Calculated properties

r²SCAN gives rhombohedral H2 Li3 P1 [R3c, no. 161] a net magnetic moment of 0.00 μB/atom.
HSE gives tetragonal Ba1 Se4 Sn1 Tl2 [I4̄2m, no. 121] a computed least direct gap of 1.65 eV.
r2SCANh predicts that orthorhombic Ba1 Cr1 Se2 [Cmcm, no. 63] has a band gap by r2SCANh of 2.12 eV and an excess of the least direct gap over the band gap by r2SCANh of 0.01 eV.
r²SCAN predicts that orthorhombic In2 Li1 Mg1 [Pmm2, no. 25] has a density of 5.07 g/cm³, an energy above competing phases of 24 meV/atom, a cohesive energy of 2.26 eV/atom and a states at Fermi level of 0.29 per eV per atom.
a learned potential, quasi-harmonic to first order, on a structure that the potential relaxed and DFT didn't gives LiLuPd2 [Fm-3m] a mean linear thermal expansion at 300 K by a learned potential of 13.9 10⁻⁶/K, a mean linear thermal expansion from 300 to 1000 K by a learned potential of 14.5 10⁻⁶/K, a mean Grüneisen parameter at 300 K by a learned potential of 1.67, a thermal pressure coefficient at 300 K by a learned potential of 3.81 MPa/K, a thermal expansion along a at 300 K by a learned potential of 13.9 10⁻⁶/K and a thermal expansion along b at 300 K by a learned potential of 13.9 10⁻⁶/K.
HSE gives rhombohedral Ag1 Bi1 O2 [R3̄m, no. 166] a volume of 18.4 Å³/atom.
r2SCAN+rVV10 gives rhombohedral Cl2 P1 Sc2 [R3̄m, no. 166] a width of the clear window above the lowest plasmon of 0.15 eV, a width of the hyperbolic range of photon energy of 1.17 eV, a chroma C* of 16, a lightness L* of 58, a redness a* of -12 and a yellowness b* of 10.
HSE predicts that trigonal In1 P2 Rb1 Se6 [P312, no. 149] has a formation energy of -0.53 eV/atom.
r²SCAN predicts that tetragonal Fr1 Nb1 O6 U1 [P4₁, no. 76] has a density of 6.72 g/cm³ and an energy above competing phases of 12 meV/atom.
r2SCAN+rVV10 predicts that tetragonal Bi4 La2 Rh1 [P4̄m2, no. 115] has a volume of 30.1 Å³/atom.
r²SCAN gives BaCu2 [I41/amd] a net magnetic moment of 0.00 μB/atom.
HSE predicts that monoclinic Cs1 In1 O1 [C2/m, no. 12] has a computed least direct gap of 1.81 eV.
r2SCAN+rVV10 predicts that BaPbS2 [P4/mmm] has a mean mass of the heavier carrier of 0.25 mₑ.
r2SCAN+D4 predicts that trigonal Ga1 I1 Te1 [P3m1, no. 156] has a formation energy of -0.48 eV/atom.
isotropic Eliashberg theory in PBEsol gives tetragonal La2 Te1 [I4/mmm, no. 139] a superconducting temperature by isotropic Eliashberg theory of 2.0 K.
r²SCAN predicts that Mg4HfAl3B4 [P3m1] has a density of 3.77 g/cm³, a cohesive energy of 4.31 eV/atom and a states at Fermi level of 0.265 per eV per atom.
GGA-PBE predicts that tetragonal Hf4 N5 [I4/m, no. 87] has a net magnetic moment of 0.00 μB/atom.
GGA-PBEsol predicts that hexagonal Ga2 Mg6 Pd1 [P6̄2m, no. 189] has a volume of 18.9 Å³/atom.
HSE gives rhombohedral Ge1 Se2 Tl2 [R3̄m, no. 166] a computed band gap of 0.00 eV.
isotropic Eliashberg theory in PBEsol gives trigonal Al2 Si2 Y1 [P3̄m1, no. 164] a superconducting temperature by isotropic Eliashberg theory of 0.0 K.
HSE gives rhombohedral B2 K1 O6 Ta1 [R3̄, no. 148] a computed band gap of 5.15 eV.
r2SCAN+rVV10 predicts that tetragonal Al1 Na1 Si1 [P4/nmm, no. 129] has a net magnetic moment of 0.00 μB/atom.
r²SCAN predicts that tetragonal Hg1 Na2 S4 Sn1 [I4̄2m, no. 121] has a largest coupling of a longitudinal thickness vibration of 1.4 %, a largest longitudinal piezoelectric strain coefficient of 18.3 pC/N, a largest longitudinal piezoelectric stress coefficient of 0.25 C/m², a largest longitudinal piezoelectric voltage coefficient of 204.0 mV m/N, a hydrostatic piezoelectric coefficient of 0.0 pC/N and a largest piezoelectric shear coefficient of 44.0 pC/N.
r2SCAN+rVV10 predicts that trigonal C3 O5 Ti7 [P3m1, no. 156] has a difference between the highest and the lowest plasma frequency of 4.08 eV.
GGA-PBEsol gives PdCu4Ga2 [R-3m] a computed band gap of 0.00 eV.
GGA-PBEsol gives orthorhombic Sn2 Y1 [Cmcm, no. 63] a phonon-limited resistivity at 300 K along the best direction of 14.39 μΩ cm, a ratio of the highest to the lowest resistivity by direction of 1.69, a phonon-limited resistivity at 77 K by Ziman's formula of 3.66 μΩ cm, a rise of the phonon-limited resistivity with temperature at 300 K of 0.35 % per K, a Drude lifetime of the electrons at 300 K of 10.0 fs and a plasma energy in PBEsol of 5.06 eV.
HSE predicts that cubic Li28 Te17 [I4̄3m, no. 217] has a volume of 24.0 Å³/atom.
HSE06, on the structure from r2SCAN predicts that trigonal Ba1 F6 Lu1 Na1 [P312, no. 149] has an electronic permittivity in HSE06 of 1.96.
an independent-particle absorption spectrum (r2SCAN+rVV10, shifted to HSE06's gap) gives orthorhombic Br1 Cu1 Se3 [Pmna, no. 53] a birefringence at 589 nm of 0.712, a refractive index at 589 nm of 3.07 and a computed height of the onset of absorption above the band gap of 0.53 eV.
r2SCAN+D4 gives orthorhombic Cl1 Cu1 Se2 Si1 [Pmn2₁, no. 31] a volume of 23.1 Å³/atom.
r²SCAN gives hexagonal In1 S2 Zr1 [P6̄m2, no. 187] a formation energy of -1.26 eV/atom.
r²SCAN gives NaTl2Bi [Fm-3m] a density of 8.76 g/cm³, an energy above competing phases of 13 meV/atom, a cohesive energy of 2.07 eV/atom and a states at Fermi level of 0.06 per eV per atom.